Crystal; Functional; Result
NV (charge state −1) in diamond with a C-13 isotope fraction of 0.685% under an applied strain of (−1.5, +1.5, 0)%; r2SCAN hyperfine tensors; nuclear memories per centre 0.274
3C-SiC:NV⁻ (Ge cap, ¹³C = 1.3%, ²⁹Si = 4.7%); PBE (216 sites) and PyCCE; "nuclear memories per centre 0.707; Ramsey time T2* 0.565 µs; Hahn-echo time T2 1.36 ms"
NV⁻ center with Sn at a back site in 3C-SiC with 2.1% ¹³C and 2.2% ²⁹Si under (0, 0, +1)% strain; r2SCAN hyperfine tensors; nuclear memories per centre 0.534